With r2SCAN, we obtain for ordered Ba0.75Sr0.25HN [Imm2] an average bond length from Ba to its 10 closest atoms of 2.883 Å.